DFT results

According to ωB97X-D3(BJ), the gas-phase reaction HN(CH3)2 + Si(O)(OSiH3)2 → Si(OH)(OSiH3)2(N(CH3)2) (second reactant: a molecular model of a silanone, which is an Si=O; surface modeled: silica) has a partial charge on the reaction-site silicon of the product (Hirshfeld) of 0.56 e.